Computed values

crystal  symmetry  system  functional  unit-cell parameter a [Å]  lattice constant c [Å]  crystal density [g cm⁻³]  mean NN distance [Å]  shortest Te nearest-neighbour distance [Å]  maximum first-shell Te–neighbour separation r_max [Å]
trigonal Ca3S2Te  P-3m1, #164  -2.25% biaxial strain in the (0001) plane  r²SCAN  4.090  10.49  3.408  2.904  3.088  3.088